First-principles data

formula & system & functional & remark & minimum removal energy over the sites sampled, any ligands coming from the surface [eV] \\
\hline
initially clean Nb(110) after adsorption of 13.0 O atoms per nm² & removal of one surface atom as NbO2(g), 0.92 nm² cell & RPBE//r2SCAN+rVV10 & not checked against measurements; an upper bound & 5.91 \\
Ge(100)-(2×1) with mixed OH/H termination (one OH and one H on every dimer, all OH on a common side of the row) in which 2.3 OH/nm² have been swapped for F & removal of one surface atom as GeF(g), 1.28 nm² cell & HSE06//r2SCAN+rVV10 & not checked against measurements; an upper bound & 4.68 \\
4H-SiC(0001), with one H on each top Si atom, after adsorbing 4.1 HF per nm² & removal of one surface atom as SiHF2(g), 0.98 nm² cell & HSE06//r2SCAN+rVV10 & not checked against measurements; a rebuilt layer, which a real surface needn't reach; an upper bound; on the hexagonally stacked one of this polytype's two terraces & 3.89 \\
initially bare RuAl(110), after adsorbing 4.0 O per nm² & removal of one surface atom as AlO(g), 1.00 nm² cell & r2SCAN+rVV10 & not checked against measurements; a rebuilt layer, which a real surface needn't reach; an upper bound; r2SCAN+rVV10's magnetism here may be an artefact & 8.28 \\
AlN(0001), with three F for every four top Al atoms, after replacing 3.0 N per nm² by 3 F each & removal of one surface atom as AlF3(g), 1.00 nm² cell & RPBE//r2SCAN+rVV10 & not checked against measurements; a rebuilt layer, which a real surface needn't reach; an upper bound; the polar slab has an unscreened field & 1.14 \\
initially bare ZrN(100), after replacing 7.2 N per nm² by 3 F each & removal of one surface atom as ZrF4(g), 0.84 nm² cell & r2SCAN+rVV10 & not checked against measurements; a rebuilt layer, which a real surface needn't reach; an upper bound; its electronic state is in doubt & 3.07 \\
surface obtained from bare rutile SnO$_2$(110) by removing 2.3 O per nm² and incorporating 2 Br for every O lost & removal of one surface atom as SnBr4(g), 1.29 nm² cell & RPBE//r2SCAN+rVV10 & not checked against measurements; an upper bound; sensitive to the slab's thickness & 3.94 \\
clean InP(110) surface after uptake of 5.4 Br atoms/nm² & removal of one surface atom as InBr(g), 1.47 nm² cell & r2SCAN+rVV10 & not checked against measurements; a rebuilt layer, which a real surface needn't reach; an upper bound & 2.87 \\